Simulation summary

We ran r²SCAN on a neutral vacant sodium site (Va_Na) in NaAcFeH6 (space group P3m1, trigonal) (54-atom cell) and found that its avg. 1NN radial relaxation around the defect (+ outward, − inward) is 0.034 Å and its maximum host-atom displacement is 0.082 Å.
We ran r²SCAN on hafnium replacing zirconium (Hf_Zr) in K2ZrTaO6 (space group Fm-3m, cubic) (1 in 4) and found that its lattice parameter along the a axis is 8.166 Å, its mean dopant–neighbour distance over the 6 closest atoms is 2.088 Å and its change in average atomic volume is -0.300 %.
We ran GGA-PBEsol on IrSbTe (space group P213) and found that its heat of formation is -0.44 eV per atom.
When NbPtGe(11-20) surface (space group P-6m2, hexagonal) (6.5 Å film) is calculated with PBEsol+DMFT, the largest paramagnetic-state d-shell local moment at long times is 0.278 μ_B, the largest unscreened (instantaneous) d-shell local moment is 1.784 μ_B and the m*/m_band is 1.139.
When the (100) surface of CsCNSe (space group Pnma) (8.1 Å film) is calculated with HSE, the calculated Eg is 4.64 eV.
When ordered In0.5Ga0.5F3(11-20) surface (space group R-3, rhombohedral) (10.3 Å film) is calculated with GGA-PBEsol, the calculated Eg is 3.27 eV.
When nitrogen replacing carbon (N_C) (next to 6 Hf) in Hf2Ta4C5 (space group C2/m, monoclinic) (1 in 15) is calculated with HSE, the substitution energy is -1.47 eV.
We ran MS-PBEl on the (010) surface of Sc3SiSe2 (space group Immm) (10.8 Å film) and found that its electron work function is 3.30 eV.
We ran mBEEF on ordered Ta2Se0.75S0.25 (space group I4mm, tetragonal) and found that its electronic density of states near the Fermi level (within about 0.4 eV) is 0.538 states/eV per atom.
We ran HSE on the (001) surface of HfAg (space group P4/nmm) (19.6 Å film) and found that its calculated Eg is 0.00 eV.
We ran AM05 on Rb2TeBr2Cl2I2 (space group C2/m, monoclinic) (remark: doubtful) and found that its electron effective mass is 0.58 mₑ.
We ran HSE on a (100) film of ScHfIr2 (about 9 Å thick ({110} on the underlying cubic axes), with Pt for the outermost Ir) and found that its electronic density of states near the Fermi level (within about 0.2 eV) is 0.413 states/eV per atom.
When Y2SiS (space group I4_1/amd, tetragonal) is calculated with r²SCAN, the heat of formation is -1.65 eV per atom.
We ran HSE12 on the (100) surface of SrMnGe (space group P4/nmm) (6.0 Å film) (remark: doubtful) and found that its electron work function is 2.72 eV.
When HfPt2Si2(100) surface (space group I4/mmm, tetragonal) (7.9 Å film) is calculated with GGA-PBEsol, the surface energy γ is 1.65 J/m².
We ran GGA-PBEsol on RuRhAlSi(110) surface (space group F-43m, cubic) (4.2 Å film) and found that its electron work function is 4.90 eV.